DFT results

r2SCAN+rVV10 run on monoclinic CdNiCl4 in C2/m, uniaxially strained by +1.2% along [010] finished: maximum atom-resolved spin moment = 1.624 μ_B
PW91 run on tetragonal HfVO4 in P-4m2, at 20 gigapascals finished: maximum atom-resolved spin moment = 0.957 μ_B
HSE06 run on monoclinic CrPS3 in C2/m finished: maximum atom-resolved spin moment = 2.901 μ_B
PBEsol+U run on rokühnite (H4FeO2Cl2), (010) in-plane biaxial strain of +1% finished: maximum atom-resolved spin moment = 3.775 μ_B
PBE run on rhombohedral YBiCr2O6 in R3 finished: maximum atom-resolved spin moment = 2.712 μ_B
r2SCAN+rVV10 run on monoclinic HfTi2VO8 in P2/m finished: maximum atom-resolved spin moment = 1.007 μ_B
r2SCAN run on tetragonal Ca5Cr2BiO10 in I4/mmm finished: maximum atom-resolved spin moment = 2.280 μ_B
HSEsol run on tetragonal Mn3O4 in I41/amd (remark: not the ground state) finished: maximum atom-resolved spin moment = 3.996 μ_B [experimental value: ordered moment = 3.17 μB (hausmannite, for Mn, 29 K, octahedral B' site)]
r2SCAN run on SrMn2SbBi in P3m1 finished: maximum atom-resolved spin moment = 4.008 μ_B
HSEsol run on MnTe in P63/mmc, at 6 GPa finished: maximum atom-resolved spin moment = 4.099 μ_B [experimental value: MnTe (NiAs type, P63/mmc) at ambient pressure: ordered moment = 5 μB (for Mn)]
PBE+U run on LaFe7O12 in Im-3 finished: maximum atom-resolved spin moment = 4.280 μ_B
HSE06 run on tetragonal LiMnVF6 in P42nm finished: maximum atom-resolved spin moment = 4.634 μ_B